Computed values

LaBi2Te4I (space group R3m) / optB86b-vdW / net magnetic moment μ 0.00 μB per atom
yttrium copper zinc arsenide (YCuZnAs2) (space group P3m1, trigonal) / DFT (r2SCAN) / lattice thermal conductivity along the most conductive direction at 300 K (BTE, r2SCAN) 4.14 W/(m K)